Simulation summary

| crystal | symmetry | system | theory | result |
|---|---|---|---|---|
| rhombohedral Sc<sub>4</sub>Ag<sub>2</sub>CuAl | R-3m | Zn atom occupying an Ag lattice site (Zn<sub>Ag</sub>), 1 in 8 | r2SCAN | lattice constant a 4.758 Å; unit-cell parameter c 23.29 Å; average distance from the dopant site to its 14 nearest neighbors 3.072 Å; ΔV<sub>atom</sub>/V<sub>atom</sub> -0.584 % |
| (001) tetragonal FePt<sub>2</sub> surface | I4/mmm | 11.3 Å film | MS1 | density of states within about 0.2 eV of the Fermi energy 0.648 states/eV per atom; spin polarization around the Fermi energy -24.75 %; largest local magnetic moment (spin contribution) 3.235 μB |
| tetragonal LaCu<sub>2</sub>BiO<sub>2</sub>Te<sub>2</sub> | P4mm | Mg atom occupying a Bi lattice site (Mg<sub>Bi</sub>), 1 in 4 | r2SCAN | calculated maximum bandgap in the neighbourhood of the Fermi energy 0.583 eV; calculated electronic gap between occupied and empty levels 0.000 eV |
| tetragonal Ag<sub>4</sub>TiSe<sub>4</sub> | I-42m | In atom occupying a Ti lattice site (In<sub>Ti</sub>), 1 in 4 | HSE06 | calculated maximum bandgap in the neighbourhood of the Fermi energy 1.438 eV; calculated electronic gap between occupied and empty levels 0.000 eV |